DFT results

compound & symmetry & functional & energy of formation [eV per atom] \\
\hline
ZrCu$_{3}$S$_{4}$ & I$\bar{4}$2m & PET-MAD-S 1.6 (machine-learned potential) & -0.82 \\